Simulation summary

At the DFT-r2SCAN level, amorphous Ta95Al5 oxide (remark: a learned potential made the glass) shows a static dielectric constant of 18.4. At the DFT-r2SCAN level, amorphous germanium-arsenic-tellurium-selenium (39 at.% Ge, 23 at.% As, 7 at.% Te and 31 at.% Se) (remark: a learned potential made the glass) shows a static dielectric constant of 18.9. At the DFT-r2SCAN level, amorphous Ti-La-Al-O (cation ratio Ti:La:Al = 52:28:20) (remark: a learned potential made the glass) shows a static dielectric constant of 20.1. At the DFT-r2SCAN level, amorphous Si56La29Al15 oxide (remark: a learned potential made the glass) shows a static dielectric constant of 10.1. At the DFT-r2SCAN level, amorphous In-Hf-Ga-Zn-O (cation ratio In:Hf:Ga:Zn = 37:25:20:18) (remark: a learned potential made the glass) shows a static dielectric constant of 15.1. According to DFT-r2SCAN, amorphous germanium-antimony-tellurium-selenium (23 at.% Ge, 25 at.% Sb, 42 at.% Te and 10 at.% Se) (remark: a learned potential made the glass) has a static dielectric constant of 41.7. According to DFT-r2SCAN, amorphous Si33.9Al6.5O23.9N35.8 (remark: a learned potential made the glass) has a static dielectric constant of 7.88. According to DFT-r2SCAN, amorphous Sc-Al-Hf-O (cation ratio Sc:Al:Hf = 40:34:26) (remark: a learned potential made the glass) has a static dielectric constant of 15.6. At the DFT-r2SCAN level, amorphous Al-Sn-Zn-O (cation ratio Al:Sn:Zn = 40:35:25) (remark: a learned potential made the glass) shows a static dielectric constant of 12.9. At the DFT-r2SCAN level, amorphous Al23.9Hf10.5Si6.1O40.5N19 (remark: a learned potential made the glass) shows a static dielectric constant of 11.5. At the DFT-r2SCAN level, amorphous Ge60Hf25Ti9Bi6 oxide (remark: a learned potential made the glass) shows a static dielectric constant of 11.2. At the DFT-r2SCAN level, amorphous Zr67Lu33 oxynitride with 50% N (remark: a learned potential made the glass) shows a static dielectric constant of 22.8. According to DFT-r2SCAN, amorphous Si33.8Al7.9O15.7N42.5 (remark: a learned potential made the glass) has a static dielectric constant of 7.87. According to DFT-r2SCAN, amorphous Si55Al45 oxynitride with 31% N (remark: a learned potential made the glass) has a static dielectric constant of 7.62. At the DFT-r2SCAN level, amorphous Al-Ti-Hf-O (cation ratio Al:Ti:Hf = 46:28:26) (remark: a learned potential made the glass) shows a static dielectric constant of 15.3. According to DFT-r2SCAN, amorphous La49Zr31Y11Si9 oxide (remark: a learned potential made the glass) has a static dielectric constant of 21.9. At the DFT-r2SCAN level, amorphous Si36N28C20H16 at 2.019 g/cm³ (remark: a learned potential made the glass) shows a static dielectric constant of 6.25. According to DFT-r2SCAN, amorphous Zr17Mg12Hf9.7O53.4N8 (remark: a learned potential made the glass) has a static dielectric constant of 20.5. According to DFT-r2SCAN, amorphous germanium-arsenic-sulfur (41 at.% Ge, 28 at.% As and 31 at.% S) (remark: a learned potential made the glass) has a static dielectric constant of 19.2. According to DFT-r2SCAN, amorphous Sn-Ga-Al-O (cation ratio Sn:Ga:Al = 58:22:20) (remark: a learned potential made the glass) has a static dielectric constant of 13.6. According to DFT-r2SCAN, amorphous Hf26.5Al8.3Zr3O43.5N18.7 (remark: a learned potential made the glass) has a static dielectric constant of 20.5. According to DFT-r2SCAN, amorphous Sn69In22Ga9 oxide (remark: a learned potential made the glass) has a static dielectric constant of 15.4. At the DFT-r2SCAN level, amorphous In57Ge22Sn13Si8 oxide (remark: a learned potential made the glass) shows a static dielectric constant of 12.4. At the DFT-r2SCAN level, amorphous Hf-Ta-Ti-O (cation ratio Hf:Ta:Ti = 53:36:11) (remark: a learned potential made the glass) shows a static dielectric constant of 20.1. According to DFT-r2SCAN, amorphous Hf₀.₉₁La₀.₀₉O₁.₀₁₉N₀.₆₂₄ (remark: a learned potential made the glass) has a static dielectric constant of 24.8. At the DFT-r2SCAN level, amorphous Hf₀.₇La₀.₃O₀.₇₄N₀.₇₄ (remark: a learned potential made the glass) shows a static dielectric constant of 25.1. At the DFT-r2SCAN level, amorphous Al40Ti38La22 oxide (remark: a learned potential made the glass) shows a static dielectric constant of 17.1. According to DFT-r2SCAN, amorphous Sn-Zn-Si-O (cation ratio Sn:Zn:Si = 51:25:24) (remark: a learned potential made the glass) has a static dielectric constant of 11.4. According to DFT-r2SCAN, amorphous W/Sn-doped In2O3 (13 cation % W and 7 cation % Sn) (remark: a learned potential made the glass) has a static dielectric constant of 15.5. According to DFT-r2SCAN, amorphous (Ti0.61Hf0.39)O2 (remark: a learned potential made the glass) has a static dielectric constant of 26.0. At the DFT-r2SCAN level, amorphous Si-Y-Mg-O (cation ratio Si:Y:Mg = 55:36:9) (remark: a learned potential made the glass) shows a static dielectric constant of 8.95. At the DFT-r2SCAN level, amorphous (Hf0.82Si0.18)O2 (remark: a learned potential made the glass) shows a static dielectric constant of 15.4.